Computed values

compound, space group, system, theory, remark, result, measured
fluorite-type cobalt disilicide (110), "Fm-3m, No. 225", 3.8 Å film, PBE, -, electron work function 4.57 eV, CoSi2 (Fm-3m): work function = 4.4 eV
trigonal AlScYN3 (11-20), "P3m1, No. 156", 6.4 Å film, PBEsol, -, ionization energy 3.41 eV, -
hexagonal ordered Ge1.5Sn1.5N4, "P-6, No. 174", "Ge-site Al, 1 in 6", PW91, "doubtful: the moment doesn't fit the electron count, so bands are partly filled on this k-mesh", calculated largest eigenvalue gap in the neighborhood of the Fermi level 0.851 eV; calculated HOMO-LUMO gap 0.000 eV, -
trigonal ordered PdTeSe0.5S0.5, "P3m1, No. 156", "neutral Se antisite on the Pd site (next to 6 Te), 36-atom cell", r²SCAN+D3(BJ), -, DOS within ~0.4 eV of E_F 0.429 states/eV per atom, -
tetragonal PbCsBrCl2, "P4/mmm, No. 123", -, r2SCAN, -, m_h* (harmonic average over directions) 0.201 m0, -
TaRu2Al, P4/mmm, -, PBE, -, DOS within ~0.2 eV of E_F 0.240 states/eV per atom; average electron speed at the Fermi level 4.531 10⁵ m/s; Voigt–Reuss–Hill shear modulus 120.5 GPa; E_VRH 307.7 GPa; c11 397.5 GPa; c12 149.6 GPa, -
Ta2PdTe2SSe3, -, ultrathin sheet, PBE, -, DOS within ~0.4 eV of E_F 0.210 states/eV per atom; mixing enthalpy ΔH_mix with respect to PdTa2S3Se3 and PdTa2Te3Se3 in the same 2D structure -6.909 meV atom⁻¹, -
rhombohedral tungsten ditelluride (WTe2), "R3m, No. 160", -, rVV10, -, calculated band gap 0.85 eV, "WTe2 (1T', 6-layer polytype): band gap = 0.06 eV (quantum spin Hall monolayer on bilayer graphene/6H-SiC, ARPES)"
monoclinic In2S2Se (100), "C2, No. 5", 19.8 Å film, PBEsol+D3(BJ), -, ionization energy 5.95 eV, -
CuTi, -, "slab cut parallel to the (100) plane, about 8 Å thick, with Al for the outermost Cu", PBE, -, mean NN distance 2.642 Å; vertical distance between the top and bottom atoms 6.589 Å; substituent–host nearest-neighbor distance in the film 2.632 Å, -
alpha-silicon nitride, "P31c, No. 159", "N-site S (site 4 of 4), 1 in 16", r2SCAN, -, net spin magnetization integrated over the cell 1 μ_B; highest spin magnetic moment among all atomic sites 0.076 μ_B, -
orthorhombic PdCo3 (100), "Imm2, No. 44", 5.1 Å film, PBE, -, net magnetization 1.47 μB per atom, -